First-principles data

compound & symmetry & system & method & remark & Si-29 contact hyperfine constant [MHz] & anisotropic ²⁹Si hyperfine constant b (A∥ = a + 2b) [MHz] \\
\hline
diamond cubic elemental silicon & - & lattice vacancy neighboring a substitutional boron dopant, charge 0, spin 1/2, about Cs symmetry, nucleus: Si with 4 Si at 2.34 to 2.38 Å, 5.94 Å from the atom with the most spin, mean of 2 alike & PBEsol on HSE06 geometries & the isotropic part lacks core polarization & -17.8 & -3.52 \\
4H-carborundum & - & carbon vacancy neighboring germanium incorporated on the silicon sublattice, 4H polytype, charge -1, spin 1/2, on the hexagonal site of C and the hexagonal site of Si, about C1 symmetry, nucleus: Si with 3 C at 1.89 to 2.00 Å and 1 Si at 2.56 Å, 3.07 Å from the atom with the most spin & r²SCAN on HSE06 geometries & the isotropic part lacks core polarization & -45.8 & -5.42 \\
alpha-quartz SiO2 & P3221 & interstitial Pt, charge +1, spin 1/2, about C2 symmetry, nucleus: Si with 4 O at 1.60 to 1.64 Å, 3.28 Å from the atom with the most spin, mean of 2 alike & r²SCAN on HSE06 geometries & the isotropic part lacks core polarization & 2.42 & -0.34 \\
beta-trisilicon tetranitride & - & iron incorporated on the silicon sublattice, charge -2, spin 2, about Cs symmetry, nucleus: Si with 4 N at 1.65 to 1.76 Å, 3.02 Å from the atom with the most spin, mean of 2 alike & DD-PBE0 on HSE06 geometries & the isotropic part lacks core polarization & -1.34 & -0.58 \\